Simulation summary

Within PBEsol, Zr5Se4 [I4/m, tetragonal] is found to have a density of states within about 0.2 eV of the Fermi level of 0.644 states/eV per atom, a shear modulus (Hill average) of 39.69 GPa, a Young's modulus (Hill average) of 102.9 GPa, an elastic constant C11 of 120.1 GPa, an elastic constant C12 of 62.26 GPa and an elastic constant C13 of 60.32 GPa.
Within PBEsol, ErCoC [P4_2/mmc, tetragonal] is found to have a lattice constant a of 3.579 Å, a lattice constant c of 6.676 Å, a density of 9.250 g/cm³, a mean distance to the nearest neighbour of 2.009 Å, a shortest distance from C to its first shell of neighbours of 1.790 Å and a longest distance from C to its first shell of neighbours of 1.790 Å.
Within LDA (VWN), TiCoSi [Pnma] (+2% uniaxial strain along [100], other dimensions held) is found to have a calculated band gap of 0.00 eV.
Sr2PtH4 [I4/mmm, tetragonal] was studied in PBEsol0, where its calculated band gap equals 2.08 eV.
Hf2NbGa2 [P4/mbm, tetragonal] was studied in BLYP, where its density of states within about 0.2 eV of the Fermi level equals 0.875 states/eV per atom.
C6H28N6S6Pb2 [P-1, triclinic] was studied in MACE-MPA-0 (machine-learned potential), where its lowest optical phonon at the zone centre (negative if imaginary) equals 26.45 cm⁻¹.
Within AM05, Ni2AgCuSn4 [P-3m1, trigonal] is found to have a density of states within about 0.2 eV of the Fermi level of 0.415 states/eV per atom.
CrB3 [R-3m, rhombohedral] was studied in rSCAN, where its calculated band gap equals 0.00 eV.
Ru6Pd5Ni [Immm] was studied in r2SCAN+rVV10, where its density of states within about 0.4 eV of the Fermi level equals 1.359 states/eV per atom.
Within r2SCAN, Be2GeSiSb4 [I-4, tetragonal] is found to have a calculated band gap of 0.18 eV.
Within r2SCAN, PbBiSbB2O7 [R3, rhombohedral] is found to have a volume of 13.6 Å³/atom.
PbGeS2 [P4/mmm] was studied in PET-OMat-S (machine-learned potential), where its elastic constant C44 equals 19.51 GPa, its Poisson's ratio (Hill average) equals 0.287, its longitudinal speed of sound in a polycrystal equals 4.182 km/s, its transverse speed of sound in a polycrystal equals 2.285 km/s and its elastic Debye temperature equals 263.1 K.
MgScNO [Pbcm] (at 4.5 GPa) was studied in LAK (remark: doubtful), where its hole mass (harmonic mean over directions) equals 0.526 m_e.
Nb5Mo4Co [P4/mmm, tetragonal] was studied in BEEF-vdW, where its reflectance at 589 nm equals 60.81 %, its refractive index at 589 nm equals 3.172, its extinction coefficient at 589 nm equals 3.869, its refractive index at 193 nm equals 0.774 and its extinction coefficient at 193 nm equals 2.926.
Within PET-OMat-S (machine-learned potential), MgMnSe2 [P-4m2] (+2% biaxial strain in the (001) plane, other dimensions held) is found to have an energy relative to the unstrained cell of 6.222 meV/atom and a mean in-plane stress, positive in tension of 1.850 GPa.
PbZnS2O8 [P-3, trigonal] was studied in PBEsol, where its density equals 5.141 g/cm³, its mean distance to the nearest neighbour equals 1.644 Å, its lattice constant a equals 4.894 Å, its lattice constant c equals 7.236 Å and its mean distance from the Pb site to its 12 nearest neighbours equals 2.820 Å.
Au2Ag6Sb [Immm, orthorhombic] was studied in HSE06, where its energy of formation equals -0.01 eV/atom.
Within LDA, Y2CoIr2Rh [C2/m, monoclinic] is found to have a density of states within about 0.2 eV of the Fermi level of 0.864 states/eV per atom.
Within LDA, Hf2TaWS8 [P3m1, trigonal] is found to have a density of states within about 0.4 eV of the Fermi level of 0.302 states/eV per atom.
Within HSE06, Mg3Al2O6 [R3m, rhombohedral] is found to have a density of 3.231 g/cm³, a mean distance to the nearest neighbour of 1.915 Å, a lattice constant a of 3.135 Å, a lattice constant c of 40.37 Å and a mean distance from the Al site to its first shell of neighbours of 1.942 Å.
Within PBEsol, neptunium monosulfide [Fm-3m, cubic] (+1.6% biaxial strain in the (001) plane) (remark: without LO-TO splitting) is found to have a top optical phonon of 312 cm-1.
In3Al3As4P2 [Cm] was studied in PBEsol, where its calculated smallest direct gap equals 0.866 eV.
Hf3NbCN2 [Imm2, orthorhombic] was studied in PBEsol+DMFT, where its largest lasting moment of a d shell in the paramagnet equals 0.087 μB, its largest instantaneous moment of a d shell equals 1.661 μB and its mass enhancement of the quasiparticles equals 1.029.
Within sX-LDA, CdSiAs2 [Pmn21] is found to have a calculated band gap of 0.00 eV. Measurements on CdSiAs2 (I-42d) find a band gap of 1.52 eV.
Ti3Ge [Pm-3n, cubic] was studied in MACE-MPA-0 (machine-learned potential), where its shear modulus (Hill average) equals 70.97 GPa, its Young's modulus (Hill average) equals 183.3 GPa, its elastic constant C11 equals 254.7 GPa, its elastic constant C12 equals 92.82 GPa, its elastic constant C44 equals 65.00 GPa and its Poisson's ratio (Hill average) equals 0.292.
Sn2WMoSe8 [P3m1, trigonal] (+6.75% shear strain between [0001] and [1-100]) was studied in rev-vdW-DF2, where its density of states within about 0.4 eV of the Fermi level equals 0.291 states/eV per atom, its energy relative to the unstrained cell equals 2.504 meV/atom and its shear stress equals 0.444 GPa.
RhPt2Cu4Ni [I4/mmm, tetragonal] (-1.5% biaxial strain in the (001) plane, other dimensions held) was studied in HISS+SOC, where its calculated band gap equals 0.00 eV.
Within r2SCAN, AgZn2GaTe4 [I-42m, tetragonal] is found to have an energy of formation of -0.45 eV/atom.
Fe5BGe2 [I4/mcm, tetragonal] (+1% biaxial strain in the (100) plane) was studied in PET-OMat-S (machine-learned potential), where its volume equals 11.4 Å³/atom.
Ta7Mo [R-3m, rhombohedral] (+1.2% uniaxial strain along [1-100]) was studied in LDA, where its density of states within about 0.2 eV of the Fermi level equals 1.150 states/eV per atom.
Ba2ScBiO6 [R-3, rhombohedral] was studied in HSE06, where its energy of formation equals -2.53 eV/atom.
sodium manganese dioxide [P2/c, monoclinic] (+1.5% uniaxial strain along [001]) was studied in AM05, where its net moment equals 0.00 μB/atom.